At the r2SCAN+rVV10 level, AuGaO2 [R-3m] shows a net magnetization of 0.00 μB/atom.

According to r2SCAN, La2Ru2Al [P21/c] has a net magnetization of 0.00 μB/atom.

At the r2SCAN+rVV10 level, TiNiAs [F-43m] shows a net magnetization of 0.00 μB/atom.

At the r2SCAN level, ZnBeS2 [P-4m2] shows a net magnetization of 0.00 μB/atom.

At the r2SCAN level, LaCuGe [P63/mmc] shows a net magnetization of 0.00 μB/atom.

According to r2SCAN, SrNi4Al [Cmmm] has a net magnetization of 0.00 μB/atom.

According to r2SCAN+rVV10, Cs2Pt3Ge4 [Ibam] has a net magnetization of 0.00 μB/atom.

According to r2SCAN, AcIrInSn2 [P4/nmm] has a net magnetization of 0.00 μB/atom.

According to r2SCAN, Li2Ca3S4 [P63mc] has a net magnetization of 0.00 μB/atom.

At the PBE level, CsLa6Bi3 [I4/mmm] shows a net magnetization of 0.00 μB/atom.

According to r2SCAN, KCaBi [Pnma] has a net magnetization of 0.00 μB/atom.

According to r2SCAN, U3Fe4Ge4 [Immm] has a net magnetization of 0.21 μB/atom.